First-principles data

A sheet of BiSb3Se4Te2 was studied in r²SCAN, where its electron affinity equals 4.7 eV.
Within r²SCAN, a (11-20) slab of O2RbSc (P63/mmc) (4.9 Å thin film) is found to have an electron affinity of 0.8 eV.
Within rev-vdW-DF2, a sheet of Sc2SeTe2 (R-3m) (2 layers) is found to have an electron affinity of 5.2 eV.
Within r²SCAN+D3(BJ)-ATM, the point defect Mg(Ti)[0] in a sheet of magnesium titanate (MgTiO3) (30-atom simulation cell) (remark: doubtful) is found to have an electron affinity of 4.8 eV.